According to hybrid DFT (HSE06), TaTi$_3$Ru$_4$ (space group Im-3m) has a calculated electronic band gap of 0.0 eV.